SnBr2 (space group Pnna) by r2SCAN+rVV10 with independent particles and HSE06's gap -> optical absorption coefficient α at 589 nm 0.00 per μm